180° DW on (112̄0) in wurtzite-type Al₀.₅₄₂Sc₀.₄₅₈N, the armchair inversion boundary, one random arrangement of 240 sites
functional: LDA on r2SCAN+rVV10 geometries
remark: not checked against measurements
domain wall energy: 157 mJ/m²
mean domain-wall motion barrier (rigid planar wall, one step): 106 mJ/m²

OH⁻-induced Si–C bond scission in Si(OH)F₂–CH₃ (low-k OSG cluster model) in aqueous solution, 3 further explicit waters, etchant at 1 mol/L, associative path
functional: PBE0-D3(BJ)/SMD//B3LYP-D4
remark: this method missed its lab check
Gibbs free energy of association of the separated reactants into the reactant complex at 25 °C: -21.0 kJ/mol
ΔG‡(TS1) relative to separated reactants (Si–O formation + 2 H transfers, 25 °C): 39.2 kJ/mol
ΔG of the adduct intermediate with respect to the separate reactants at 25 °C: -20.5 kJ/mol
Gibbs energy at 25 °C of the second activated complex (Si–C bond scission and 2 hydrogen transfers) taking the separated reactants as zero: 122.1 kJ/mol
G(product complex) − G(separated reactants) at 25 °C: -118.7 kJ/mol